First-principles data

## Co3 Mn1 Pt12 (P4/mmm)
r2SCAN+SOC results
magnetic anisotropy constant: -0.47 MJ/m³
magnetic anisotropy energy: -0.17 meV per magnetic atom
spin magnetisation: 0.70 T